Task: estimate the DFT-r2SCAN result for a neutral molybdenum monovacancy (site 2 of 2) in NbMo5Ir2 (space group P-4m2) (32-atom simulation cell, with respect to the elemental phases).
Answer: E_f 1.73 eV

Q: What does r2SCAN+D3(BJ)-ATM give for the (010) surface of Sr2InNbO6 (space group P21/c) (11.5 Å film) (remark: doubtful: it includes the strain energy of another functional's geometry)?
A: The E_surf is 1.44 J/m2.

Q: What does DFT-HSE06 give for ZrTaCo2Ni2 (space group Imm2) (remark: doubtful: the average over energy may be far from the value at the Fermi level itself, and can even change the other way)?
A: The electronic density of states near the Fermi level (within about 0.4 eV) is 0.557 states/eV per atom.

Q: What does MACE-MPA-0 (machine-learned potential) give for the (100) face of LaBiO2Te (space group I4mm) (6.1-Å-thick slab)?
A: The E_surf is 0.79 J/m2.

Task: estimate the DFT-r2SCAN result for the (100) face of schreibersite (Fe2NiP) (8.9-Å-thick slab).
Answer: net spin moment 1.36 Bohr magnetons per atom

Task: estimate the SOGGA11 result for neutral interstitial rubidium in rubidium carbodiimide (space group C2/m) (simulation box of 35 atoms).
Answer: total spin magnetic moment of the cell 0.988 Bohr magnetons and largest single-site spin moment (m_max) 0.035 Bohr magnetons

Q: What does DFT-HSE06 give for Cl substituting for O (next to 2 Mn and 1 Pd) in a sheet of MnPdO4 (1 in 24) (remark: not the ground state; doubtful)?
A: The electron affinity χ is 5.74 eV.

Q: What does DFT-r2SCAN give for the (11-20) face of CdHg3S2Te2 (space group R3m) (4.4-Å-thick slab)?
A: The electron affinity χ is 3.90 eV.